First-principles data

| Compound | Case | Method | Remark | Result |
|---|---|---|---|---|
| 2-atom In cluster on the bare RuAl(110) surface | lowest form found, unreacted with the surface | DFT (PBEsol) | the same calculation in r2SCAN+rVV10 missed its lab check | binding energy per atom against isolated adatoms (positive if bound) 0.01 eV; energy to detach one atom as an isolated adatom 0.02 eV; binding energy per atom against free atoms (positive if bound) 3.57 eV |
| 6-atom Bi nanocluster on Mo(110) with O occupying threefold hollows in a (2×1) superstructure at 50% of a monolayer | lowest form found, unreacted with the surface | RPBE | the same calculation in r2SCAN+rVV10 missed its lab check; a larger cell may hold a lower, longer shape; a cluster changed between flat and heaped in this method; the flat form isn't level | binding energy per atom against isolated adatoms (positive if bound) -0.11 eV; binding energy per atom against free atoms (positive if bound) 2.14 eV; energy to split into adsorbed clusters of 4 and 2 atoms -0.05 eV; energy to split into adsorbed clusters of 3 and 3 atoms -0.35 eV |
| 5-atom Mg cluster on the clean buckled-dimer Ge(100)-p(2×2) surface | lowest form found, unreacted with the surface | r²SCAN+rVV10 | this method missed its lab check; an atom lies within the surface; a larger cell may hold a lower, longer shape; the flat form isn't level | binding energy per atom against isolated adatoms (positive if bound) 0.17 eV; energy per atom relative to the bulk metal -0.28 eV; binding energy per atom against free atoms (positive if bound) 2.10 eV; energy to split into adsorbed clusters of 3 and 2 atoms 0.50 eV |
| a 2-atom Mn cluster on bare NiSi(010), in the setting Pnma, whose b is the shortest axis | lowest form found, including any reaction with the surface | RPBE | the same calculation in r2SCAN+rVV10 missed its lab check; may include a change of the surface itself; it reacts with the surface, and a lower structure may well be missing; the thin slab distorts; the surface is metastable, as it has a lower form | binding energy per atom against isolated adatoms (positive if bound) -0.02 eV; binding energy per atom against free atoms (positive if bound) 3.39 eV |
| Au_3 cluster on monolayer MoSe₂ | lowest form found, unreacted with the surface | rev-vdW-DF2 | the same calculation in r2SCAN+rVV10 missed its lab check | binding energy per atom against isolated adatoms (positive if bound) 0.92 eV; energy to detach one atom as an isolated adatom 1.02 eV; energy per atom relative to the bulk metal 1.51 eV; binding energy per atom against free atoms (positive if bound) 1.86 eV |
| 3-atom Zn cluster on the bare TiN(100) surface | lowest form found, unreacted with the surface | r²SCAN+rVV10 | this method missed its lab check | binding energy per atom against isolated adatoms (positive if bound) 0.36 eV; energy to detach one atom as an isolated adatom 0.66 eV; energy per atom relative to the bulk metal 0.91 eV; binding energy per atom against free atoms (positive if bound) 0.78 eV |
| 2-atom W cluster on the clean buckled-dimer Si(100)-p(2×2) surface | lowest form found, unreacted with the surface | rev-vdW-DF2 | the same calculation in r2SCAN+rVV10 missed its lab check; may include a change of the surface itself; the intact adatom is only metastable; rests on an intact structure that is metastable against reacting with the surface | binding energy per atom against isolated adatoms (positive if bound) 0.45 eV; energy to detach one atom as an isolated adatom 0.91 eV |
| In_3 supported on β-Si₃N₄ (101̄0) with 4.5 NH₂ per nm² and 4.5 NH per nm² | lowest form found, unreacted with the surface | rev-vdW-DF2 | the same calculation in r2SCAN+rVV10 missed its lab check; the flat form isn't level | binding energy per atom against isolated adatoms (positive if bound) 0.62 eV; binding energy per atom against free atoms (positive if bound) 1.41 eV |
| 4-atom Zn cluster on bare distorted cubic TaN(100) | lowest form found, unreacted with the surface | RPBE | the same calculation in r2SCAN+rVV10 missed its lab check; a soft, vacancy-free slab, unlike the real crystal | binding energy per atom against isolated adatoms (positive if bound) 0.24 eV; energy to detach one atom as an isolated adatom 0.36 eV; energy per atom relative to the bulk metal 0.35 eV; binding energy per atom against free atoms (positive if bound) 0.39 eV; energy to split into adsorbed clusters of 2 and 2 atoms 0.53 eV |
| Au_5/CoSi₂(111) (bare, Si-Co-Si-terminated) | lowest form found, unreacted with the surface | r²SCAN+rVV10 | this method missed its lab check; a larger cell may hold a lower, longer shape | binding energy per atom against isolated adatoms (positive if bound) -0.33 eV; energy to detach one atom as an isolated adatom -0.32 eV; energy per atom relative to the bulk metal -0.01 eV; binding energy per atom against free atoms (positive if bound) 3.83 eV; energy to split into adsorbed clusters of 3 and 2 atoms 0.05 eV |
| 2-atom Rh cluster on the bare InP(110) surface | lowest form found, including any reaction with the surface | DFT (PBEsol) | the same calculation in r2SCAN+rVV10 missed its lab check; an atom lies within the surface; it reacts with the surface, and a lower structure may well be missing | binding energy per atom against isolated adatoms (positive if bound) 0.62 eV |
| 4-atom Fe cluster on the bare AlN(101̄0) surface | lowest form found, unreacted with the surface | HSE06+D3(BJ)//r²SCAN+rVV10 | the same calculation in r2SCAN+rVV10 missed its lab check; the flat form isn't level | binding energy per atom against isolated adatoms (positive if bound) 0.28 eV; binding energy per atom against free atoms (positive if bound) 2.74 eV; energy to split into adsorbed clusters of 2 and 2 atoms 1.31 eV |